Computed values

PET-OMat-S (machine-learned potential) predicts that TiWO₄ [Pc] has a θD from the mean sound velocity of 481.3 K.

PET-OMat-S (machine-learned potential) predicts that K₂MgCrF₆ [I4/mmm] has a θD from the mean sound velocity of 440.1 K.

PET-OMAD-S (machine-learned potential) gives SnGe₃ [Fmm2] a θD from the mean sound velocity of 220.2 K.

GGA-PBEsol gives Li2NbBiO6 [R-3] a θD from the mean sound velocity of 524.3 K.

GGA-PBE gives Ti2PdZn [P4mm] a θD from the mean sound velocity of 366.5 K.

PET-MAD-S 1.6 (machine-learned potential) gives In2PN [P-4m2] a θD from the mean sound velocity of 310.2 K.

PET-OMat-S (machine-learned potential) gives RbKPtCl₆ [F-43m] a θD from the mean sound velocity of 146.8 K.

PET-OMat-S (machine-learned potential) predicts that Mg₂SnGeN₄ [Pc] has a θD from the mean sound velocity of 552.9 K.

PET-MAD-S 1.6 (machine-learned potential) gives Ga4AlP5 [Imm2] a θD from the mean sound velocity of 435.6 K.

GGA-PBEsol gives InGaBP₃ [P3m1] a θD from the mean sound velocity of 409.4 K.

SevenNet-0 (machine-learned potential) predicts that ScGaO₃ [C2/m] has a θD from the mean sound velocity of 529.8 K.

PET-OMat-S (machine-learned potential) gives InGaSc4N6 [Cm] a θD from the mean sound velocity of 511.1 K.

GGA-PBEsol predicts that CsAg₂I₃ [Cmcm] has a θD from the mean sound velocity of 99.57 K.

PET-OMat-S (machine-learned potential) gives Co₂PtPdNi₈ [Pm] a θD from the mean sound velocity of 414.5 K.

CHGNet 0.3.0 (machine-learned potential) predicts that Ag₂Co₂AlGaO₆ [Pmm2] (remark: not the ground state; doubtful: it relaxed to a cell whose proportions differ from the given one's by over 8%) has a θD from the mean sound velocity of 221.2 K.

GFN1-xTB (tight binding) gives Si₂GeC [P-4m2] a θD from the mean sound velocity of 560.8 K.

PET-OMat-S (machine-learned potential) predicts that Nb4C3N2 [C2/m] has a θD from the mean sound velocity of 548.1 K.

PET-OMat-S (machine-learned potential) gives InGaAlN₃ [Cm] a θD from the mean sound velocity of 573.7 K.

GGA-PBE predicts that TaFe₃ [Fm-3m] has a θD from the mean sound velocity of 388.1 K.

SevenNet-0 (machine-learned potential) predicts that ZnCd3O4 [P-43m] has a θD from the mean sound velocity of 261.9 K.

PET-OMAD-S (machine-learned potential) gives Si₃Ge [P-4m2] a θD from the mean sound velocity of 470.8 K.

MACE-MPA-0 (machine-learned potential) gives SnC₂Si₉ [P3] a θD from the mean sound velocity of 426.5 K.

MACE-MPA-0+D3(BJ) (machine-learned potential) gives Al₄AsP₃O₁₆ [I-4] a θD from the mean sound velocity of 383.4 K.

SevenNet-0 (machine-learned potential) gives Nb₃Zr₂N₅ [C2/m] a θD from the mean sound velocity of 481.2 K.